| Formula | Case | Functional | Remark | Result |
|---|---|---|---|---|
| monomeric trimethylaluminum on bare In0.5Ga0.5As(110) | coverage 0.69 per nm², intact | r2SCAN+rVV10 | the alloy is an ordered stand-in | adsorption-induced deformation energy of the surface 0.58 eV; molecular deformation energy on adsorption 2.38 eV; interaction energy of the deformed adsorbate and surface -4.24 eV; change in nonlocal dispersion energy on adsorption -0.36 eV |
| ZrCp(NMe2)3 adsorbed on bare Rh(111) | coverage 1.01 per nm², intact | vdW-DF2 | the same calculation in r2SCAN+rVV10 missed its lab check | ΔE_ads (negative means binding) -1.65 eV |
| wurtzite Ga0.75Sc0.25N alloyed with Gd at 12.5% of the cation sites | stress-free, one quasi-random Ga30Sc12Gd6N48 cell, single domain | r2SCAN+rVV10 | not checked against measurements | piezoelectric stress constant e33 2.11 C/m2; piezoelectric stress constant e31 -0.62 C/m2; piezoelectric stress constant e15 -0.27 C/m2; effective thin-film piezoelectric coefficient e31,f -1.86 C/m2 |
| amorphous indium gallium zinc oxide with an atomic ratio of In:Ga:Zn = 3:1:2 | O atom (bonded to 3 In and 1 Zn; 2.88 Å from the defect) at interstitial H (charge -1; as H on metal; nearest metals In at 1.7 Å, In at 3.1 Å, In at 3.3 Å, Ga at 3.6 Å and Zn at 3.7 Å) | LAK on r2SCAN geometries | such values missed their lab check; a learned potential made the glass; usually not the lowest form at this charge; the sign means little, as η is near 1 | oxygen-17 quadrupolar coupling C_Q -1.88 MHz |
| amorphous Si3N4 with 4.3 NH2 and 4.3 NH per nm² | reaction APTES → SiC9H23NO3* (in which the surface's N-Si bond parts; APTES = (3-aminopropyl)triethoxysilane), 1.16 nm² cell, gas at 10 Pa | transition-state theory on HSE06-D3(BJ)//r2SCAN+rVV10 | r2SCAN+rVV10 missed its lab check on sticking probabilities; its edge-sharing tetrahedra may be unusually reactive; one patch of a glass that a learned potential made; other bonds change too; the slab has a lower form; with estimated vibrations | lg(k_rev/s⁻¹), T = 250 °C -3.2 |
| reaction Mo((CH3)3CN)2(N(CH3)2)2(g) + 8 H2O(g) → Mo(s) + 2 CH3C(CH2)CH3(g) + 4 CO2(g) + 15 H2(g) + 2 N2(g) | - | r2SCAN+rVV10//rev-vdW-DF2 | this method missed its lab check, putting depositions too far uphill | reaction energy without zero-point or thermal corrections 8.68 eV; Gibbs free energy of reaction at 200 °C and 1 bar partial pressure of each gas -2.54 eV; Gibbs free energy of reaction at 300 °C and 1 bar partial pressure of each gas -4.25 eV; Gibbs free energy of reaction at 400 °C and 1 bar partial pressure of each gas -6.00 eV |
| amorphous InGaZnO4 of low density (5.53 g/cm³) | O atom (bonded to 3 Ga and 1 Zn; 3.90 Å from the defect) at interstitial H (charge +1; as a hydroxyl; nearest metals Zn at 2.3 Å, Zn at 2.4 Å, In at 2.5 Å, Ga at 2.7 Å and Ga at 3.4 Å) | LAK on r2SCAN geometries | such values missed their lab check; a learned potential made the glass | oxygen-17 quadrupolar coupling C_Q 2.51 MHz |
| elementary step Mo(PF3)6* + * → Mo(PF3)5* + PF3* on Si-terminated Mo3Si(110) | - | RPBE//rev-vdW-DF2 | - | transition-state energy referenced to the vapor-phase reactant 1.90 eV |